Simulation summary

r2SCAN+rVV10 with HSE06 band edges predicts that $\mathrm{Pd_{i}}$ in wurtzite CdS (P6$_{3}$mc, #186) (in the growth that favours it most, with chemical potentials relative to the elements of -0.16 eV for Pd) (remark: a lower state may be missing; the defect may not keep this charge in a larger cell; an unsure finite-size correction; not checked against measurements) has a defect formation energy ΔH$_{D}$,q (q = +4, E$_{F}$ = E$_{V}$) of 1.26 eV and a defect formation energy ΔH$_{D}$,q (q = +3, E$_{F}$ = E$_{V}$) of 0.64 eV.

r2SCAN with HSE06 band edges + a polaron self-interaction correction predicts that $\mathrm{Ca_{Hf}}$ in ordered Hf$_{0.5}$Zr$_{0.5}$O$_{2}$ (P2$_{1}$, #4) (an ordered alloy, in the growth that favours it most, with chemical potentials relative to the elements of -5.74 eV for Ca and -9.21 eV for Hf) (remark: not checked against measurements) has a defect formation energy ΔH$_{D}$,q (q = -1, E$_{F}$ = E$_{V}$) of 4.36 eV.

r2SCAN with HSE06 band edges gives $\mathrm{Fe_{Pb}}$ in Pb$_{2}$ZrTiO$_{6}$ (R3m, #160) (on the 3a site with 9 O neighbours at a mean 2.77 Å, in the growth that favours it most, with chemical potentials relative to the elements of -0.53 eV for Fe and 0 eV for Pb) (remark: a lower state may be missing; not checked against measurements) a defect formation energy ΔH$_{D}$,q (q = +4, E$_{F}$ = E$_{V}$) of -1.31 eV, a defect formation energy ΔH$_{D}$,q (q = +3, E$_{F}$ = E$_{V}$) of -2.01 eV, a defect formation energy ΔH$_{D}$,q (q = +2, E$_{F}$ = E$_{V}$) of -1.65 eV, a defect formation energy ΔH$_{D}$,q (q = +1, E$_{F}$ = E$_{V}$) of -0.67 eV, a defect formation energy ΔH$_{D}$,q (q = 0, E$_{F}$ = E$_{V}$) of 1.33 eV and a defect formation energy ΔH$_{D}$,q (q = -1, E$_{F}$ = E$_{V}$) of 4.32 eV.

r2SCAN+rVV10 with HSE06 band edges predicts that $\mathrm{Ge_{Sb}}$ in BiSbTe$_{3}$ (P2/m, #10) (an ordered alloy, in the growth that favours it most, with chemical potentials relative to the elements of -0.26 eV for Ge and -0.33 eV for Sb) (remark: an unsure finite-size correction; not checked against measurements) has a defect formation energy ΔH$_{D}$,q (q = -1, E$_{F}$ = E$_{V}$) of 0.42 eV and a formation energy with the Fermi level at midgap of 0.12 eV.